formula, symmetry, method, shear modulus of elasticity [GPa], Young's modulus E [GPa]
monoclinic TiDy10Si9O34, "Cm, No. 8", r2SCAN, 60, 158